MgZnO2 (P3m1, trigonal), -1.5% equibiaxial strain in (0001)
functional: DFT (PBEsol)
strain normal to the (0001) plane: 1.661 %

WSSe, 2D form, uniaxially strained by +1% along a shortest lattice vector
functional: HSE06@PBE
calculated band gap: 2.09 eV

tungstenite (WS2) (P63/mmc, hexagonal)
functional: HSE06@PBE
calculated band gap: 1.48 eV
lab value: band gap 1.35 eV (layer-type)

Ge3Si (P-6m2, hexagonal), under uniaxial strain of +3% in the [0001] direction, other dimensions fixed
functional: r2SCAN meta-GGA
energy relative to the unstrained cell: 10.02 meV/atom
uniaxial stress, positive in tension: 4.995 GPa

ilmenite-type MgGeO3
functional: DFT (PBEsol)
energy relative to the C2/m structure: -113.2 meV/atom

CoCu2 (Fm-3m, cubic)
functional: DFT-LDA
largest spin moment on one atom: 1.223 μB

delta2-MoN, uniaxially strained by +1% along [0001]
functional: MACE-MPA-0 (machine-learned potential)
energy relative to the unstrained cell: 0.844 meV/atom
uniaxial stress, positive in tension: 2.660 GPa

CaMn2O4 (C2/c)
functional: WC
magnetic moment: 0.00 μB/atom

TaZrN2 (P-6m2, hexagonal)
functional: DFT (PBEsol)
formation energy: -1.60 eV/atom

GaAlAsSb (R3m, rhombohedral)
functional: DFT (PBEsol)
remark: doubtful: it includes the strain energy of another functional's geometry
formation energy: -0.22 eV/atom

Au4SnIn (R3, rhombohedral), at 8 gigapascals
functional: BLYP
density of states within about 0.2 eV of the Fermi level: 0.330 states/eV per atom

Al5BP6 (Cm)
functional: GFN1-xTB (tight binding)
volume: 19.8 Å³/atom

HfZrMo2O8 (C222, orthorhombic)
functional: MACE-MPA-0 (machine-learned potential)
volume: 14.2 Å³/atom

PbSnO2 (P4mm, tetragonal)
functional: DFT-LDA
bulk modulus: 45 GPa

Ga5AlN6 (Cm, monoclinic), -1.2% equibiaxial strain in (001)
functional: DFT (PBE)
calculated band gap: 2.09 eV

AuVO2 (R-3m, rhombohedral)
functional: DFT (PBE)
remark: doubtful
density: 7.507 g/cm³
lattice constant c: 26.71 Å

Ag5Ti2F13 (C2/m, monoclinic), +0.5% equibiaxial strain in (001)
functional: RPBE
remark: doubtful
hole mass (harmonic mean over directions): 4.275 m_e

MnFeNi6 (Cmmm)
functional: MEAM (force field)
volume: 11.3 Å³/atom

Ga3NAs2 (P3m1, trigonal)
functional: PBE+D4
density of states within about 0.2 eV of the Fermi level: 0.104 states/eV per atom

A15 Nb3Sb, ε_biax = -3.6% in the (001) plane, all other strains zero
functional: DFT-LDA
remark: doubtful
density of states within about 0.2 eV of the Fermi level: 0.445 states/eV per atom

Sn2SeTe, 2D form, lattice fixed to that of Ge2SeTe
functional: rev-vdW-DF2
remark: doubtful: the cells may differ in a second way, such as a distortion that only some of them made, so their differences needn't come from the stated change
work function: 3.76 eV

Li8GeO6 (R-3, rhombohedral)
functional: DFT (PBEsol)
calculated smallest direct gap: 4.239 eV

MnNi3Cr8O16 (Pmm2, orthorhombic)
functional: PBE+U
formation energy: -2.12 eV/atom

Mg2Hg3S4Se (R3m, rhombohedral)
functional: optB86b-vdW
hole mass (harmonic mean over directions): 0.165 m_e